Simulation summary

Calculations on the TiAl (110)/SnF4 (001) interface with r2SCAN+rVV10 with HSE06 band edges (remark: this method failed a lab check: a barrier's change between two metals on one substrate) yield a Schottky barrier to the conduction band of -0.106 eV and a Schottky barrier to the valence band of 5.65 eV.
With r2SCAN+rVV10, we obtain for P-3m1 Mg3Sb2(0001) on F-43m InSb(111)A a work per unit area to separate the interface into two free surfaces of 0.906 J/m² and a minimum atom–atom distance between film and substrate of 2.84 Å.
With r2SCAN meta-GGA, we obtain for trigonal Na2AlSi3ON5 (P31, trigonal) an epitaxial strain on GaN(0001) at the optimal symmetry-conserving lattice match of 0.1 %, a smallest commensurate supercell area on GaN(0001) with strain ≤ 2% of 26 Å², an epitaxial strain on GaN(0001) (best simple symmetry-preserving lattice match) of 0.1 % and an epitaxial strain on GaN(0001) (best simple match) of 0.1 %.
Calculations on D011 NiAl3 with DFT (PBEsol) yield a mean atomic volume of 14.3 Å3/atom.
With r2SCAN meta-GGA, we obtain for tetragonal HgZnSnO4 (P4122, tetragonal) a total magnetic moment per atom of 0.00 μB per atom.
Calculations on monoclinic PbY2SnTa2O12 (P2/c, monoclinic) with r2SCAN meta-GGA yield a bulk modulus K of 131 GPa.
With r2SCAN+rVV10, we obtain for a BaF2 (110)/MgTe2O5 (001) stack a work per unit area to separate the interface into two free surfaces of 0.421 J/m², a minimum atom–atom distance between film and substrate of 2.37 Å and an interface dipole of -0.338 eV.
With r2SCAN+rVV10, we obtain for Fm-3m MgO(100) on Pnnm FeSe2(101) a work per unit area to separate the interface into two free surfaces of 0.440 J/m², a minimum atom–atom distance between film and substrate of 2.98 Å and an interface dipole of -0.193 eV.
Calculations on the NiB (010)/SnO2 (110) interface with r2SCAN+rVV10 with HSE06 band edges (remark: this method failed a lab check: a barrier's change between two metals on one substrate) yield a Schottky barrier to the conduction band of -0.268 eV and a Schottky barrier to the valence band of 3.12 eV.
Calculations on CuTaO3 (C2/m) with r2SCAN+U yield a formation energy per atom of -2.38 eV per atom.
Calculations on an AlP (110)/K2Se (110) stack with r2SCAN+rVV10 yield a work per unit area to separate the interface into two free surfaces of 0.756 J/m², a minimum atom–atom distance between film and substrate of 2.43 Å and an interface dipole of 2.57 eV.
With r2SCAN+rVV10, we obtain for Fm-3m Au(100) on C2/c Li3TaO4(010) a minimum atom–atom distance between film and substrate of 2.59 Å and an interface dipole of 1.28 eV.